Simulation summary

Fd-3m C(110) on Pn-3m Cu2O(110)
functional: r²SCAN+rVV10 with HSE06 band edges
VBM of C relative to Cu₂O: -0.429 eV
CBM of C relative to Cu₂O: 2.92 eV